Calculated properties

Formula; Symmetry; Case; Theory; Remark; Result
monoclinic In₃SnBi; C2/m; cadmium substitutional on indium (next to 3 Bi, 6 In and 3 Sn), 1 out of 18; DFT-PBEsol; doubtful: the k-mesh, or the interpolation on it, may be too coarse; "lattice parameter along the a axis 10.67 angstrom; unit-cell parameter b 4.754 angstrom; lattice parameter c 10.64 angstrom"
Pt5Sn; C2/m; (100) surface, 12.5 Å film; DFT (r2SCAN); -; electronic density of states near the Fermi level (within about 0.2 eV) 0.850 states/eV per atom
trigonal PdNiIn₃; P3̄m1; (112̄0) surface, 6.7 Å thick; HSE12s; -; work function 4.4 eV
tetragonal RbMnP; P4/nmm; (101) surface, 14.5 Å thick; HSE12s; doubtful; work function 3.0 eV
rhombohedral Fe₃Ni; R3̄m; neutral nickel vacancy, supercell of 32 atoms; rVV10; -; "electronic density of states near the Fermi level (within about 0.4 eV) 1.042 states/eV per atom; spin polarisation of the electronic states near the Fermi level -32.39 %; total magnetic moment per cell 64.76 μ_B; max. atomic spin moment ms 2.527 μ_B"
orthorhombic Ca₃RhCu; Pmmn; -; DFT-PBEsol; -; minimum optical phonon frequency ω_min at the Γ point (imaginary modes negative) 40.20 cm^-1
hafnium indium carbide MAX phase; P6₃/mmc; neutral indium vacancy, supercell of 32 atoms; DFT (r2SCAN); -; "average displacement of first-nearest-neighbor atoms away from the defect site -0.003 angstrom; largest displacement of a host atom 0.029 angstrom"
tetragonal CuAl₂Se₄; I4̄2m; (101) surface, 19.1 Å thick; hybrid DFT (HSE06); -; calculated E_gap 0.0 eV
hexagonal Pt (platinum); P6₃/mmc; -; TM; -; electronic density of states near the Fermi level (within about 0.4 eV) 1.541 states/eV per atom
tetragonal Mn₂NiGe; P4/mmm; neutral manganese antisite on the germanium site, supercell of 32 atoms; DFT (r2SCAN); -; "electronic density of states near the Fermi level (within about 0.4 eV) 0.620 states/eV per atom; spin polarisation of the electronic states near the Fermi level -23.74 %; total magnetic moment per cell 65.71 μ_B; max. atomic spin moment ms 3.805 μ_B"
orthorhombic LaPdSiGe; Amm2; -; optB88-vdW; doubtful: it includes the strain energy of another functional's geometry; formation energy -0.8 eV atom⁻¹
PtPd5Ag4; P4/mmm; (110) surface, 3.9 Å film; DFT-PBEsol; doubtful; electronic density of states near the Fermi level (within about 0.2 eV) 1.166 states/eV per atom